Calculated properties

HfTaCrN3 in C2/m by DFT (r2SCAN) → density of states within about 0.4 eV of the Fermi level 0.394 states/eV per atom, spin polarisation near the Fermi level 21.44 %, largest spin moment on one atom 2.835 μB
Ti3Mo2Si3C8 in P3m1, Ga_Si center (site 1 of 3), with 16.7% gallium by OFR2 → density of states within about 0.4 eV of the Fermi level 0.340 states/eV per atom
BaPt2As2 in I4/mmm, V_Pt^0 center (4-fold site), periodic cell with 30 atoms by DFT (r2SCAN) → density of states within about 0.4 eV of the Fermi level 0.329 states/eV per atom
MgIn2Bi in P4/mmm, C_i^0 center, periodic cell with 32 atoms by DFT-PBEsol → density of states within about 0.4 eV of the Fermi level 0.428 states/eV per atom